Formula	Case	Functional	Hirshfeld spin population on the disilylamido ligand
gaseous SiCl3(NSi2H6)⁺	doublet, cation of: trichloro(disilylamino)silane	ωB97X-D3(BJ)	0.90